DFT results

WC-type MoN (P-6m2), Br substituting for N, 5.56% Br / DFT (PBEsol) / density of states within about 0.4 eV of the Fermi level 0.558 states/eV per atom
Mn2CoZn (P4mm), Ir_Co, 1-in-8 replacement / r2SCAN meta-GGA / density of states within about 0.4 eV of the Fermi level 0.692 states/eV per atom / spin polarisation near the Fermi level 29.75 % / net spin moment of the cell 51.67 μB / largest spin moment on one atom 3.185 μB
manganese aluminum (Pm-3m), Be_Mn, x_Be = 12.5% / DFT (PBEsol) / density of states within about 0.4 eV of the Fermi level 0.893 states/eV per atom / spin polarisation near the Fermi level -63.36 % / net spin moment of the cell 12.65 μB / largest spin moment on one atom 2.321 μB
TiNi3Si8 (R-3m), Co_Ni (site 2 of 2), 1-in-12 replacement / HISS / density of states within about 0.4 eV of the Fermi level 0.218 states/eV per atom